DFT results

| formula | case | theory | remark | result |
|---|---|---|---|---|
| diamond cubic Si | nearest-neighbor Clᵢ–Bi_Si pair, total magnetic moment 1 μB for q = +1 and 0 μB for q = 0 | r2SCAN | it has rearranged away from the named sites; one charge is never the lowest (negative U); the pair isn't bound at some charges | mass-weighted structural difference ΔQ = (Σ m_i ΔR_i²)^½ between charge states +1 and 0 3.87 amu^½ Å; maximum atomic displacement between charge states +1 and 0 0.42 Å |
| isolated Al adatom on the bare TiC(100) surface | - | r²SCAN+rVV10 | - | adatom–C bond length (shortest) at the most stable site 1.98 Å; Δz from the clean surface's topmost atom, at the most stable binding site 2.09 Å; Bader charge at the most stable site 0.75 e; abs(m_s) of the adatom from Hirshfeld partitioning, lowest-energy adsorption site 0.00 μ_B |
| isolated In adatom on a 1T-SnS₂ monolayer | adsorbed without reacting with the surface | PBEsol | the same calculation in r2SCAN+rVV10 missed its lab check | E_bind vs. free atom (> 0 if bound) 2.57 eV |
| rearranged form of amorphous Si3N4 with F and NH | one impact of a neutral 35 eV Ar atom, incident along the normal, on a line that passes 1.77 Å from H 0.7 Å above the top and 1.30 Å from N at the top, slab at 0 K, at the moment of the greatest force on the projectile | PBEsol on r²SCAN geometries | not checked against measurements; one trajectory, not a mean; a learned potential made the glass | potential energy relative to the slab at rest and the projectile at infinity 15.14 eV |
| amorphous In-Ga-Zn oxide (In:Ga:Zn = 3:1:1) | O atom (neighbours In at 1.99 Å (which has 4 O), In at 2.12 Å (5 O), In at 2.13 Å (6 O)), defect-free, quenched sample 6, 1 eV broadening, energy scale calibrated to ZnO's measured peak | r²SCAN with a full core hole | such values missed their lab check; a learned potential made the glass | X-ray absorption onset E_onset at the O K edge (0.25 Mb criterion) 531.15 eV; O K-edge XAS centroid (528–548 eV) 538.39 eV; O K-edge XAS peak position (1st of 3 peaks) 533.8 eV; energy of the 2nd of 3 peaks in the O K-edge XANES 537.9 eV; O K-edge XAS peak energy E_peak (3rd of 3) 545.4 eV |
| amorphous Ta2O5 with 4.7 OH per nm² | surface O atom (bonded to 2 H and Ta; donating an H bond to Cl, donating an H bond to O; 1.1 Å below the adsorbate-free surface's top heavy atom) beside reacted SiMe3Cl (split into C3H9Si (on O) and Cl (with no bond to the surface)), coverage 0.79 per nm² | r²SCAN on r²SCAN+rVV10 geometries | one small patch, and a learned potential made the glass; the surface is metastable, as it has a lower form; other products may be lower | ground-state QTAIM charge of O -1.36 e; final-state partial charge on O from Bader analysis, including the charge of the core hole -0.86 e |
| pristine (0001) surface of hexagonal La₂O₃ | ordered monolayer of the thiol C4H10S (R-SH → RS* + H*, R = butyl, H* on a surface anion), packing density 2.99 molecules/nm², 2 per supercell | rev-vdW-DF2 | this kind of calculation missed its lab check; such tilts were far too large; includes a rearrangement of the surface | average tail tilt angle from the surface normal 80 degrees |
| TiSi₂O₆ with an amorphous structure | one Kr atom, at one cell's bottleneck, in a ring of 2 Ti, 4 Si and 6 O atoms, centred 2.2 Å from the nearest atom of the undisturbed glass, closest contact Kr to O 2.73 Å | r²SCAN+rVV10 | not checked against measurements; a learned potential made the glass; bonds of the glass change | bottleneck energy of the easiest permeation path through the glass, relative to the permeant in vacuum 1.70 eV; overall diffusion barrier along the optimal minimum-energy path (MEP) through the glass, referenced to the lowest-energy site 1.98 eV; change in the permeation barrier due to zero-point motion 0.02 eV |